## SnBiO2I in I4mm
LDA (VWN) results
reciprocal of the direction-averaged inverse hole effective mass: 1.288 m0